LAK on r²SCAN geometries gives a Zn atom (bonded to 4 O; 2.87 Å from the defect) at an O vacancy holding two H (charge 0; as two H on metals; the missing O was bonded to 2 In and 1 Zn; nearest metals In at 2.0 Å, In at 2.1 Å, Zn at 2.2 Å, Ga at 2.9 Å and Zn at 3.3 Å) in amorphous InGaZnO4 (cooled at 3 K/ps) (remark: such values missed their lab check; a learned potential made the glass; the sign means little, as η is near 1) a C_Q (e²qQ/h) of ⁶⁷Zn of 29.6 MHz.
PBEsol ΔSCF on HSE06 geometries gives the mean line of the regular Si atoms inside the amorphous Si3N4 in a stack of Si3N4/Si(111) interface (remark: one small model of the interface; the frozen core made Si's shifts 12% too large in test molecules; includes this model's interface dipole) a Si 2p chemical shift from the average binding energy in the bulk-like region of the elemental Si of 2.35 eV.
r²SCAN+rVV10 gives the reaction O-[C6H11]* + MoCl5 → O-MoCl4* + [C6H11]Cl at a full inhibitor layer of 3-hexyne (bound by hexyne + H* → C6H11*; 2.7 per nm²) on amorphous TiO2 with 4.1 OH/nm² (1.46 nm² of surface per supercell) (remark: an unconfirmed saddle; one patch of a glass that a learned potential made) a qB(reacting O, TS) from Bader charge analysis of -1.02 e, a qB(reacting C, TS) from Bader charge analysis of 0.17 e, a qB(reacting Mo, TS) from Bader charge analysis of 2.08 e and a qB(reacting Cl, TS) from Bader charge analysis of -0.14 e.
rev-vdW-DF2 gives atomic C on the Al/Ni-terminated NiAl(110) surface (1.4 C atoms/nm², most stable site) a maximum relaxation distance of any host atom of 0.35 Å and a host-lattice strain energy of 0.46 eV.
r²SCAN+rVV10 predicts that antipolar orthorhombic (Pbca) Hf0.5Zr0.5O2 with Ge on 9.38% of the cation sites (stress-free, one quasi-random Zr15Hf14Ge3O64 cell) has an average Bader charge of Ge of 2.50 e, an average Bader charge of Hf of 2.73 e, an average Bader charge of Zr of 2.69 e and an average Bader charge of O of -1.34 e.
RPBE//rev-vdW-DF2 gives the CH2CH2CH2CHCH ring adsorbed on the silicon-terminated (10-11) face of hexagonal MoSi2 (remark: the same calculation in rev-vdW-DF2 missed its lab check) an adsorption energy E_ads (negative = bound) of -0.52 eV and a formation energy referenced to gas-phase CH4 and H2 of 4.85 eV.
HSE06+rVV10 on r²SCAN+rVV10 geometries gives one Ni atom on free-standing monolayer 1H-MoSe2 with a vacancy of one Mo and three of its Se neighbours (cut from the upper face) (where it lands from above, in a periodic sheet of 77 atoms) a highest occupied level relative to vacuum on the atom side of -5.59 eV and a LUMO level, with the atom-side vacuum level as zero of -4.76 eV.
r²SCAN ΔSCF on HSE06 geometries predicts that an O atom (bonded to 3 Hf at 2.02 to 2.11 Å; 2.0 Å from the defect's centre; 3.4 Å into the amorphous HfO2 from the interface) at an O vacancy (charge +1; spin moment 1 μB; 2.7 Å into the amorphous HfO2 from the interface) in a stack of a-HfO2-coated a-SiO2 (remark: atoms' shifts narrowly missed their lab check; one small model of the interface; the mean of any spin-split line; includes a wider rearrangement of the stack) has an O 1s core-level shift with respect to the mean binding energy in the interior of a-HfO2 without the defect of 0.53 eV.
HSE06 at r²SCAN's lattice predicts that a defect pair of Al on the Si site and an O vacancy defect in sinoite (Si2N2O) (charge +1, C1 symmetry, atom: the defect's Al, with 3 N as neighbours) has an Einstein wavenumber ν̃_E in the stiffest direction with the remaining atoms held fixed of 653 cm^-1.
RPBE on rescaled r²SCAN geometries gives a free-standing (100) slab, 3.14 nm thick, of IrAl [#221] (conduction along [011] at 300 K, 21 layers of atoms, each face ending in aluminum) (remark: not checked against measurements) a width-normalized ballistic conductance of 14.9 G₀/nm, a conductance per unit cross-section in the ballistic limit of 0.362 ×10¹⁵ S/m², a Sharvin conductance per unit area relative to the bulk value of 1.13, a conductivity relative to bulk at the same constant relaxation time of 0.953 and a majority-spin ballistic conductance fraction G_maj/(G_maj + G_min) of 56 %.
LAK with a full core hole on r²SCAN geometries gives an O atom (neighbours In at 2.03 Å (which has 4 O), In at 2.11 Å (6 O), In at 2.11 Å (6 O)) in amorphous oxide with a metal composition of In:Ga:Zn = 3:1:1 (melt-quench model no. 3, without defects, 1 eV smearing, energy calibration from the experimental ZnO peak position) (remark: not checked against measurements; a learned potential made the glass) an O K-edge σ_abs at peak 1 of 4 of 0.92 Mb, a cross section at the 2nd of 4 maxima in the O K-edge NEXAFS of 0.60 Mb, an absolute height of the 3rd of 4 oxygen K-edge absorption peaks of 0.87 Mb and an oxygen K-edge X-ray absorption cross section at peak 4 of 4 of 0.36 Mb.
scalar-relativistic r²SCAN predicts that a free pair of neutral chlorine and rhodium atoms (spin-polarized (unrestricted), lowest state found) has an expectation value of S² at a separation of 2 Å of 2.01.